Calculated properties

HgZnSSe in R3m by PBEsol -> elastic stiffness coefficient c33 108.3 GPa, elastic stiffness coefficient c44 18.53 GPa